Simulation summary

We ran r2SCAN and r2SCAN+rVV10 on SiP$_2$S$_6$ (#146) (remark: signs depend on the cell's orientation) and found that its ions' part of the Pockels coefficient (r22) is 0.48 pm/V, its ions' part of the Pockels coefficient (r33) is 0.15 pm/V, its ions' part of the Pockels coefficient (r41) is 0.34 pm/V, its ions' part of the Pockels coefficient (r51) is -0.04 pm/V, its ions' part of the Pockels coefficient (r13) is -0.01 pm/V and its ions' part of the Pockels coefficient (r11) is 0.04 pm/V.
We ran r²SCAN on MgZnO$_2$ (#166) and found that its static dielectric constant is 15.7.